Calculations on electrons in MgSO4 (space group Cmcm) with r2SCAN + spin-orbit coupling yield a Seebeck coefficient at 300 K (doping 1e+18 per cm³) of -404 μV/K, a Seebeck coefficient at 300 K (doping 1e+19 per cm³) of -213 μV/K and a Seebeck coefficient at 300 K (doping 1e+20 per cm³) of -68 μV/K.
With r2SCAN+rVV10, we obtain for Cd5TeS4 (space group R3m) a nearest neighbours (Cd–S) of 2.52 Å and a nearest neighbours (Cd–Te) of 2.74 Å.